[r2SCAN with spin–orbit coupling] Y₂Br₂F [C2/m]: valence-band spin splitting Δ_v = 0.00 meV, spin-splitting parameter α of the valence band = 0.00 eV Å, SOC-induced conduction-band spin splitting = 0.00 meV, spin-splitting parameter α of the conduction band = 0.00 eV Å
[r²SCAN] Pd-Cu-Ag compound Pd₅Cu₅Ag₂ [P-1]: nearest-neighbour spacing d(Cu–Cu) = 2.58 Å, shortest Pd–Cu bond length = 2.60 Å, shortest Cu–Ag bond length = 2.66 Å